First-principles data

1. C (space group Fd-3m), substitutional arsenic (As_C), 0 charge state, S = 1/2, near-C3v symmetry: HSE06 (remark: the cell is far too small for this state) net spin on all the As atoms 0.08 electrons, net spin on all the C atoms 0.92 electrons
2. addition channel of the gas-phase MoO2F2 + HI reaction leading to MoO(OH)F2I: CCSD(T)//ωB97X-D3(BJ) (remark: not checked against measurements) reaction enthalpy at 298 K -11.4 kJ/mol
3. alpha-quartz SiO2 (space group P3_221), silicon-site platinum (Pt_Si), charge 0, spin 1, about C2 symmetry, nucleus: Si with 4 O at 1.60 to 1.62 Å, 3.3 Å from the atom with the most spin, mean of 2 alike: DD-PBE0 on HSE06 geometries net spin on the atom (in its Voronoi cell) 0.003 electrons
4. reaction SiCl3(SH)(g) + e⁻ → SiCl2(SH)⁺(g) + Cl(g) + 2e⁻: ωB97M-V//ωB97X-D3(BJ) (remark: not checked against measurements) thermochemical threshold energy at 0 K 11.98 eV
5. the gas-phase dissociative ionization e⁻ + (CF3)2CO → CF3CO + CF3⁺ + 2 e⁻, parent molecule: hexafluoroacetone: CCSD(T)//ωB97X-D3(BJ) thermochemical threshold energy at 0 K 12.57 eV
6. Si, substitutional boron next to substitutional zinc (B_Si–Zn_Si), charge 0, spin 1/2, about Cs symmetry, nucleus: Si with 4 Si at 2.35 to 2.37 Å, 2.35 Å from the atom with the most spin, mean of 2 alike: HSE06 (remark: the ground state is unsure; probably depends on the cell's size; the isotropic part lacks core polarization) isotropic ²⁹Si hyperfine coupling a -5.15 MHz, axial ²⁹Si hyperfine coupling b (A∥ = a + 2b) -5.17 MHz
7. O replacing N in the TiN(001)/m-HfO2(010)/TiN(001) MIM stack, located in the electrode at a distance of 4.2 Å from interface #2, CN = 6 (Ti), areal concentration 9.4×10¹³ cm⁻²: r²SCAN (remark: one site in one model; only its sign was checked against measurements) shift of the electron barrier (positive if the effective work function rises) 0.01 eV
8. intermediate of the gas-phase reaction Hf(MeCp)2(CH3)2 + HOSiH2OSiH2OH → Hf(OSiH2OSiH2OH)(MeCp)(CH3)2 + MeCpH, singlet, whose only reacting bonds are the old H-O and the new Hf-O and the new H-C; path: direct proton transfer from the second OH; second reactant: a molecular model of a pair of neighbouring silanols; surface modeled: silica; MeCpH: 1-methylcyclopentadiene: ωB97X-D3(BJ) Hf-O distance (bond that the reaction forms) 2.46 Å, Hf-O Mayer bond order (bond that the reaction forms) 0.26, H-C distance (bond that the reaction forms) 1.10 Å, H-C Mayer bond order (bond that the reaction forms) 0.90, H-O distance (bond that the reaction forms) 3.07 Å, H-O Mayer bond order (bond that the reaction forms) 0.00
9. K2Cu5Te5 (space group Cmcm), r2SCAN-relaxed structure, a < b < c: PBEsol (remark: without dispersion, so weakly bound layers or chains may lie too far apart) ballistic conductance per area (across the (111) plane) 0.272 ×10¹⁵ S/m²
10. theta-Al2O3, oxygen divacancy (v_O–v_O), lowest-energy configuration for each charge state: HSE06 (remark: not checked against measurements) lowest principal value of the elastic dipole (positive if it expands the crystal) (charge 0) -12.1 eV, middle principal value of the elastic dipole (positive if it expands the crystal) (charge 0) -3.1 eV, highest principal value of the elastic dipole (positive if it expands the crystal) (charge 0) -1.1 eV
11. Hf2PdSb3 (space group P-4m2), r2SCAN lattice parameters and atomic positions: r2SCAN + Boltzmann transport with a constant mean free path (remark: this method missed its lab check; so anisotropic that a polycrystal's value can lie far from the mean) ordinary weak-field Hall coefficient at 295 K (negative if electron-like) (field along a) 8.39 ×10⁻¹⁰ m³/C, ordinary weak-field Hall coefficient at 295 K (negative if electron-like) (field along c) -1.21 ×10⁻¹⁰ m³/C, ordinary weak-field Hall coefficient at 295 K (negative if electron-like) (averaged over directions) 5.19 ×10⁻¹⁰ m³/C
12. beta-Ga2O3 (space group C2/m), Ge on Ga's site next to a vacancy of O, in its lowest form at each charge: r²SCAN (remark: not checked against measurements) relaxation volume (charge +1, Fermi level at the valence band top) -3.1 Å³, relaxation volume (charge +1, Fermi level at the conduction band bottom) 4.1 Å³, slope of the formation energy with tensile biaxial strain in the (001) plane (charge +1, Fermi level at the valence band top) 80 meV/%, slope of the formation energy with tensile strain under uniaxial stress along [100] (charge +1, Fermi level at the valence band top) -51 meV/%
13. 2H-MoSe2 (P63/mmc) with Nb on 3.12% of the Mo sites (5.0×10²⁰ cm⁻³), bulk layered crystal, periodic array of neutral dopants, at the undoped r2SCAN+rVV10 lattice, no spin-orbit coupling: TASK on r2SCAN+rVV10 geometries (remark: the same calculation in HSE06 missed its lab check) calculated change in the band gap on doping (between the host-like band edges) -0.036 eV
14. gas-phase negative ion formation via e⁻ + SiHCl3 → SiCl3⁻ + H: PBE0-D3(BJ)//ωB97X-D3(BJ) (remark: not checked against measurements) thermochemical threshold energy at 0 K 0.89 eV
15. SiBrCl2(ads) → SiCl2(ads) + Br(ads) on hexagonal MoSi2(10-11) (Si termination): r2SCAN+rVV10//rev-vdW-DF2 (remark: not checked against measurements; the surface itself rearranges) reaction energy (each species adsorbed separately) -1.09 eV
16. dissociation of adsorbed SiH3Cl into SiH3* and Cl* on Si-terminated NbSi2(10-12): RPBE//rev-vdW-DF2 (remark: not checked against measurements) reaction energy (each species adsorbed separately) -0.53 eV
17. GaAs (space group F-43m), Mg substituting for Ga at the Ga core of a 90° Shockley partial, Burgers vector 1/6⟨112⟩, line along ⟨110⟩, glide plane (111), core structure: glide set, with the double-period reconstruction, one defect per 16.0 Å of line: r²SCAN distance from Mg to its nearest atom (at the core, charge +1) 2.55 Å, Löwdin charge of Mg (at the core, charge +1) 1.43 e, distance of its best site from the core's centre (charge +1) 2.6 Å, excess Voronoi volume of its best site in the clean core (charge +1) 3.8 %
18. monoclinic HfO2 (space group P21/c), Mg on Hf's site, net spin 1 μB at charge +1 and 0 μB at charge 0: HISS (remark: the same atoms are lower as another defect; from an extrapolated curve; such values missed their lab check) relaxation energy (charge +1, from the geometry of charge 0) 1.50 eV, Huang Rhys factor (charge +1, from the geometry of charge 0) 40
19. layered hexagonal GaN, held flat, with Zr substituted on 18.8% of cation sites and 6.25% of cation sites left vacant for charge compensation, relaxed lattice parameters and positions (zero stress), one Ga36Zr9N48 SQS, no configurational averaging: r2SCAN+rVV10 (remark: not checked against measurements) energy relative to the wurtzite phase 277.5 meV per formula unit
20. S on the Ni sublattice at the Σ3 (111)[1-10] symmetric tilt GB of CaF2-type NiSi2, one segregated atom for every 0.88 nm² of boundary: r²SCAN (remark: not checked against measurements) Rice-Wang change in the work of separation per solute atom (negative if embrittling) (solute at its most stable site on either fracture surface) -1.22 eV, change in the work of separation per area (solute at its most stable site on either fracture surface) -0.22 J/m², free-surface segregation energy from a substitutional site in bulk NiSi2 (negative if bound) (solute at its most stable site on either fracture surface) -3.68 eV
21. SiH2Cl2 adsorbed on the clean C54 TiSi2(001) surface, coverage 0.64 per nm², reacted: split into SiH2 (on Si and Ti) and 2 × Cl (on Ti), 2 Si-Cl bonds opened: r2SCAN+rVV10 (remark: not checked against measurements; the thin slab distorts; the surface is metastable, as it has a lower form; other products may be lower) reactive adsorption energy from the gas (negative if exothermic) -3.29 eV
22. clean Ru(0001) slab relative to AlN(0001) with NH3 on one quarter of the topmost Al atoms and NH2 on all the others, initial uptake of tricarbonyl(trimethylenemethane)ruthenium with no inhibitor, precursor partial pressure 10 Pa: transition-state theory on optB88-vdW//r2SCAN+rVV10 (no better than guessing on published processes) (remark: r2SCAN+rVV10 missed its lab check on sticking probabilities; first steps on ideal surfaces, not a film's selectivity; this approach missed its lab check on selectivity; uptake on AlN may be too low; uptake on Ru(0001) may be too high) log10 of the uptake rate on Ru(0001) over that on AlN (150 °C) 16.9, log10 of the uptake rate on Ru(0001) over that on AlN (250 °C) 14.4, log10 of the uptake rate on Ru(0001) over that on AlN (350 °C) 12.6
23. amorphous In2O3, O atom (bonded to 4 In; 3.41 Å from the defect) at interstitial H (charge -1; as a hydroxyl; nearest metals In at 2.6 Å, In at 2.7 Å, In at 2.7 Å, In at 2.8 Å and In at 2.9 Å): HSE06 on r2SCAN geometries (remark: such values missed their lab check; a learned potential made the glass; it may ionize in a larger cell; metals trap two of the electrons, and in HSE06 such forms are almost never as stable as charge +1) quadrupole coupling C_Q of ¹⁷O -1.69 MHz
24. Si2N2O (space group Cmc21), interstitial H, charge +1, atom: N with 1 H at 1.04 Å and 3 Si at 1.83 to 1.85 Å, 1.0 Å from the defect: HSE06 ΔSCF on r2SCAN geometries (remark: such values missed their lab check) core-level N 1s binding-energy shift (relative to the perfect crystal) 3.19 eV
25. PH3* → PH2* + H* step on ruthenium/silicon-terminated CsCl-type RuSi(110): rev-vdW-DF2 (remark: this method missed its lab check; the saddle is mainly another motion than the bond's breaking) activation barrier from the adsorbed reactant 0.28 eV, energy of the transition state relative to the gas-phase reactant -1.19 eV
26. InP (F-43m) with Te on 3.7% of the P sites (7.3×10²⁰ cm⁻³), periodic array of neutral dopants, at the undoped r2SCAN+rVV10 lattice: r²SCAN (remark: the same calculation in HSE06 missed its lab check) change from spin-orbit coupling in the optical effective mass (undoped host with as many electrons in rigid bands) 1 %
27. MoP (space group P-6m2), migration of the molybdenum vacancy, matrix self-diffusion: HSE06 on r2SCAN geometries (remark: not checked against measurements; a structure wasn't relaxed in its final electronic state; a saddle isn't fully relaxed; a hybrid on so coarse a k-mesh is unreliable in a metal; activation energies built on it missed their lab check) migration barrier (within the (001) plane) 3.91 eV
28. superlattice of alternating (001) layers of perovskite SrTiO3 and BaZrO3, 2 and 2 cation planes in turn, stress-free, space group Pc, pseudocubic axes a ≤ b: PBEsol on r2SCAN+rVV10 geometries (remark: this method missed its lab check) optical permittivity along a 5.05, optical permittivity along b 5.05, optical permittivity along c 5.31
29. Cu(110) surface carrying 16.7 adsorbed bromine atoms per nm², with no termination before adsorption, 0.72 nm² supercell: r2SCAN+rVV10 (remark: a rebuilt layer, which a real surface needn't reach; from a provisional projection) mean Br-Cu ICOHP (added Br bonded to 3 Cu) -1.23 eV, mean Br-Cu bond order ICOBI (added Br bonded to 3 Cu) 0.19
30. breaking of the Ge-Te bond in a cluster model of GeTe, GeH2(OH)-TeGeH3, on reaction with HCl in the aqueous phase, direct mechanism with no adduct intermediate, 3 additional explicit waters, preformed etchant complex at 1 mol/L: ωB97M-V/SMD//B3LYP-D4 (remark: this method missed its lab check; the change with temperature is unreliable) Gibbs energy barrier at 80 °C (largest rise from the reactants or any minimum reached first) 66.2 kJ/mol, log10 of the Eyring rate per bond in s⁻¹ (80 °C, 1 mol/L of preassociated etchant) 3.1
31. the gas-phase dissociative electron attachment e⁻ + TaF4Cl → TaF4 + Cl⁻: r2SCAN-D4//ωB97X-D3(BJ) (remark: not checked against measurements) thermochemical threshold energy at 0 K 0.82 eV
32. In-Ga-Zn oxide (amorphous, 1:3:2 metal atomic ratio), In atom (neighbours O at 2.10, 2.14, 2.15, 2.18 and 2.19 Å; nearest metal Ga at 3.01 Å; 2.41 Å from the defect) at an O vacancy (charge +1; the missing O was bonded to 3 In and 1 Ga; nearest metals Ga at 1.8 Å, In at 2.4 Å, In at 2.5 Å, In at 2.6 Å and Zn at 3.0 Å): r²SCAN (remark: not checked against measurements; a learned potential made the glass; this method's Ga and In couplings were 30 to 70% too small in two measured radicals; the isotropic part lacks core polarization; this form is never the stable one in HSE06) isotropic ¹¹⁵In hyperfine coupling 272 MHz, principal ¹¹⁵In hyperfine value (smallest in size) 263 MHz, principal ¹¹⁵In hyperfine value (middle in size) 263 MHz, principal ¹¹⁵In hyperfine value (largest in size) 291 MHz